DFT results

crystal  system  method  remark  vertical level above valence band of β-Ga2O3 (charge 0 to +1) [eV]  relaxation energy after the vertical transition (charge 0 to +1) [eV]  mass-weighted displacement ΔQ between the charge states (+1/0) [amu^½ Å]
O monovacancy close to the am-Al2O3/beta-Ga2O3(-201) heterointerface  a-Al2O3 side, 4.4 Å from interface 2, site with 3 Al nearest neighbors  HSE  one site in one model; one charge is only metastable; this method missed its lab check  3.08  1.51  2.9